r2SCAN meta-GGA predicts that an indium dopant on a tin site in zeta-Cu₁₀Sn₃ (P6₃/m, #176) (1-in-6 replacement) has a lattice constant a of 7.250 Å, a lattice constant c of 7.892 Å, a mean distance from the doped site to its 13 nearest neighbours of 2.766 Å and a change in volume per atom of -0.196 %.
r2SCAN meta-GGA gives YbNi₂Si₂ (I4/mmm, #139) a lattice constant a of 3.917 Å and a lattice constant c of 9.557 Å.
r²SCAN+D3(BJ) gives Te substituting for Se (site 3 of 3) in Ge2SSe3 (Cm) (8.33% Te) a lattice constant a of 11.05 Å, a lattice constant b of 6.088 Å, a lattice constant c of 6.211 Å, a mean distance from the doped site to its 2 nearest neighbours of 2.570 Å and a change in volume per atom of 1.756 %.
DFT (PBEsol) predicts that Sr substituting for Ca in CaPtGe (P213) (1 in 8) has a lattice constant a of 6.455 Å, a mean distance from the doped site to its 20 nearest neighbours of 3.632 Å and a change in volume per atom of 1.073 %.
HSE06 hybrid DFT predicts that an iron dopant on a nickel site (site 1 of 2) in Ni₃Se₄O₁₀Cl₂ (C2/m, #12) (11.1% Fe doping) (remark: not the ground state) has a lattice constant a of 7.353 Å, a lattice constant b of 13.90 Å, a lattice constant c of 5.832 Å, a mean distance from the doped site to its 4 nearest neighbours of 2.144 Å and a change in volume per atom of 0.775 %.
r2SCAN meta-GGA predicts that Re substituting for Mn in MnAgIn2Te4 (I-42m) (1 in 4) has a lattice constant a of 6.569 Å, a lattice constant c of 12.84 Å, a mean distance from the doped site to its 4 nearest neighbours of 2.540 Å and a change in volume per atom of -0.198 %.
r2SCAN meta-GGA gives ordered Hf₀.₅Zr₁.₅SnN (P3m1, #156) a lattice constant a of 3.296 Å and a lattice constant c of 14.61 Å.
DFT (PBEsol) predicts that a silver dopant on an aluminum site in V₃Al (Pm3̄n, #223) (25% Ag doping) has a lattice constant a of 4.763 Å, a mean distance from the doped site to its 12 nearest neighbours of 2.734 Å and a change in volume per atom of 0.725 %.
r2SCAN meta-GGA predicts that a lanthanum dopant on a calcium site (4-fold site) in Ca₄PdN₂ (Cmcm, #63) (1-in-16 replacement) has a lattice constant a of 3.678 Å, a lattice constant b of 12.16 Å, a lattice constant c of 12.39 Å, a mean distance from the doped site to its 4 nearest neighbours of 2.576 Å and a change in volume per atom of 1.347 %.
HSE06 hybrid DFT gives H substituting for O (site 3 of 4) in CaAl2O4 (P21/m) (12.5% H) a lattice constant a of 5.603 Å, a lattice constant b of 3.741 Å, a lattice constant c of 7.258 Å, a mean distance from the doped site to its 2 nearest neighbours of 1.953 Å and a change in volume per atom of 2.509 %.
r2SCAN meta-GGA gives Y18AgPd11Cu6 (P31m) a lattice constant a of 8.560 Å and a lattice constant c of 12.12 Å.
r²SCAN+D3(BJ) gives HfPt3S2Se6 (Cm) a lattice constant a of 23.73 Å, a lattice constant b of 3.674 Å and a lattice constant c of 6.249 Å.